Computed values

Al2MoO6 (P42/mnm), (001) surface, 8.6 Å film / WC (remark: doubtful: it includes the strain energy of another functional's geometry) / surface energy: 1.58 J/m2
Ca2MoO5 (C2), (100) surface, 12.9 Å film / hybrid DFT (HSE06) / surface energy: 1.02 J/m2
Rh4Ru (R-3m, rhombohedral), (10-11) surface plane, 9.2 Å slab / OFR2 (remark: doubtful: it includes the strain energy of another functional's geometry) / surface energy: 2.78 J/m2
Hf3Ti3GeSi2 (P-62m), (10-10) surface, 18.1 Å film / PET-MAD-S 1.6 (machine-learned potential) / surface energy: 2.40 J/m2
Hf3Si2 (P4/mbm), (100) surface, 7.0 Å film / DFT (r2SCAN) / surface energy: 2.49 J/m2
TiV3 (P4/nmm, tetragonal), (001) surface plane, 12.5 Å slab / HSE03 (remark: doubtful: it includes the strain energy of another functional's geometry) / surface energy: 1.38 J/m2
Co4FeNi7 (P-1, triclinic), (001) surface plane, 6.0 Å slab / HSE03 (remark: doubtful: it includes the strain energy of another functional's geometry) / surface energy: 1.69 J/m2
AuPd2Sn4 (C2/m, monoclinic), (110) surface plane, 3.7 Å slab / vdW-DF-cx (remark: doubtful: it includes the strain energy of another functional's geometry) / surface energy: 0.92 J/m2
AgCo3Ni2 (P-6m2, hexagonal), (11-20) surface plane, 7.6 Å slab / HISS (remark: doubtful: it includes the strain energy of another functional's geometry) / surface energy: 0.86 J/m2
Ag2AlSc2 (Cmmm, orthorhombic), (110) surface plane, 8.4 Å slab / PET-OMat-S (machine-learned potential) / surface energy: 1.32 J/m2
hexagonal vanadium disilicide, (11-20) surface plane, 7.6 Å slab / PET-OMat-S (machine-learned potential) / surface energy: 2.10 J/m2
Fr4RbBr5 (Immm), (010) surface, 3.6 Å film / DFT (r2SCAN) / surface energy: 0.11 J/m2